Crystal & Space group & System & Functional & Remark & log10 of the vacancy concentration per host atom required to trap 50% of the S at 100 °C & log10 of the vacancy concentration per host atom required to trap 50% of the S at 400 °C & log10 of the vacancy concentration per host atom required to trap 50% of the S at 800 °C \\
\hline
Pt & Fm-3m, #225 & S–vacancy complex & PBEsol on rescaled r2SCAN geometries & not checked against measurements; run without spin, though r2SCAN would give the crystal moments; the small cell strains the interstitial, raising its energy & -35.2 & -20.0 & -13.0 \\